Calculated properties

GAM predicts that the (110) surface of lithium cadmium borate (LiCdBO3) (P-1, No. 2) (film 8.8 angstroms in thickness) has an electron affinity χ of 2.67 eV.